First-principles data

Calculations on Hf1 Mo1 Nb4 (P-3m1) with r2SCAN yield a bulk elastic modulus of 172 GPa.
With r2SCAN, we obtain for B6 Ti4 Zn1 (Cmmm) a bulk elastic modulus of 214 GPa.
With r2SCAN, we obtain for Ho1 S3 Sc1 (Pnma) a bulk elastic modulus of 82 GPa.
With r2SCAN, we obtain for Bi1 O8 V2 Y1 (I-4) a bulk elastic modulus of 147 GPa.
With r2SCAN+rVV10, we obtain for Ca2NiTiO5 (P21/m) a bulk elastic modulus of 165 GPa.
With r2SCAN+U, we obtain for O8 Ti1 W3 (Pm) a bulk elastic modulus of 226 GPa.
With r2SCAN, we obtain for Li1 O3 Sc2 (C2/m) a bulk elastic modulus of 127 GPa.
Calculations on N-phase sodium metaniobate with r2SCAN yield a bulk elastic modulus of 119 GPa. As measured, NaNbO3 (Pbcm) has a bulk modulus of 157.5 GPa (298 K).
Calculations on Ag2 Au1 Cu9 O6 (P-3m1) with r2SCAN+U yield a bulk elastic modulus of 100 GPa.
With r2SCAN, we obtain for Nb3 Si1 (I-4) a bulk elastic modulus of 185 GPa.
With r2SCAN, we obtain for La2YO4 (Fd-3m) a bulk elastic modulus of 120 GPa.
Calculations on Al4 W1 (Cm) with r2SCAN yield a bulk elastic modulus of 126 GPa.
Calculations on Au1 Ga2 Li1 Te4 (P-4m2) with r2SCAN+rVV10 yield a bulk elastic modulus of 40 GPa.
With r2SCAN+rVV10, we obtain for Ag1 B3 Ta2 (P-3m1) a bulk elastic modulus of 221 GPa.
With PBEsol, we obtain for ZrTiN2 (R-3m) a bulk elastic modulus of 277 GPa.
With r2SCAN, we obtain for Ca1 O16 V6 (Pm) a bulk elastic modulus of 55 GPa.
With r2SCAN, we obtain for B1 Ho1 O3 (R-3c) a bulk elastic modulus of 157 GPa.
With r2SCAN, we obtain for DyFeB4 (P4/mmm) a bulk elastic modulus of 200 GPa.
Calculations on Pt1 S1 Si1 (Pbca) with r2SCAN+rVV10 yield a bulk elastic modulus of 159 GPa.
Calculations on Ge1 Sn2 (I41/amd) with r2SCAN yield a bulk elastic modulus of 50 GPa.
With r2SCAN, we obtain for Ti5Al8B26 (P6/mmm) a bulk elastic modulus of 216 GPa.
With PBEsol, we obtain for LiMgCoB6 (Pmma) a bulk elastic modulus of 182 GPa.
With r2SCAN, we obtain for NaAgZn4Sc2O8 (P-3m1) a bulk elastic modulus of 134 GPa.
Calculations on Cu3Al (C2/m) with r2SCAN yield a bulk elastic modulus of 152 GPa.
With r2SCAN, we obtain for Cu2BN (P-3m1) a bulk elastic modulus of 92 GPa.
With r2SCAN, we obtain for Ba3 Nb4 O26 Si4 Ta2 (Cm) a bulk elastic modulus of 97 GPa.
Calculations on FeRh15O24 (P1) with r2SCAN+U yield a bulk elastic modulus of 254 GPa.
Calculations on Be2 Ge5 N8 (Pnma) with r2SCAN yield a bulk elastic modulus of 169 GPa.
With r2SCAN, we obtain for Ni5Te4 (I4/m) a bulk elastic modulus of 73 GPa.
With r2SCAN, we obtain for Ag4 Li1 (I4/m) a bulk elastic modulus of 82 GPa.
With r2SCAN, we obtain for Bi2 Cs3 Nb1 O12 V2 (Cc) a bulk elastic modulus of 33 GPa.
With r2SCAN, we obtain for Al1 Cs1 Hg1 Te3 (C2/c) a bulk elastic modulus of 22 GPa.